Calculated properties

[r²SCAN+rVV10] ThNI (thorium nitride iodide) (space group P4/nmm), at 300 K: median free path of the heat carriers = 32 nm, κ-weighted median phonon speed = 2.2 km/s, median τ of heat-carrying phonons = 17 ps